Calculated properties

Formula, System, Functional, Remark, Shortest bond from adsorbate Al to surface Ru [Å]
AlMe3 adsorbed on the bare ruthenium (0001) surface, "coverage 0.99 × 10¹⁴ cm⁻², molecular state", vdW-DF2, "at best metastable, as a reacted form is lower in r2SCAN+rVV10", 2.62